DFT results

Task: estimate the r2SCAN meta-GGA result for CoSi2 on InAlP2(110).
Answer: interface energy 1.50 J m-2

Q: What does r2SCAN meta-GGA give for Ge(111) contacted by Y₅Ge₃?
A: The interface energy is -0.0456 J m-2.

Q: What does r2SCAN meta-GGA give for Si(111) contacted by CaGe₂?
A: The interface energy is -0.202 J m-2.

Q: What does r2SCAN meta-GGA give for InP(100) contacted by Ni₂Si?
A: The interface energy is 1.15 J m-2.